Computed values

lithium orthoplumbate (Li$_4$PbO$_4$) (Cmcm)
functional: PBEsol
electron effective mass: 0.47 m_0

titanium orthosilicate (TiSiO$_4$) (F-43m)
functional: PBEsol
remark: doubtful
harmonic mean of the directional hole effective masses: 1.642 m_0

LaScAlN$_3$ (P3m1)
functional: r2SCAN
theoretical density: 5.629 g/cc
average nearest-neighbor distance: 2.267 Å
unit-cell parameter a: 3.266 Å
cell parameter along the c axis: 8.077 Å
avg. NN distance at the La site (6 neighbors): 2.509 Å

LuGa$_3$O$_6$ (Cm)
functional: PBEsol
theoretical density: 6.800 g/cc
average nearest-neighbor distance: 1.892 Å
unit-cell parameter a: 12.65 Å
length of lattice vector b: 3.177 Å
cell parameter along the c axis: 5.983 Å
conventional unit cell angle β: 102.8 deg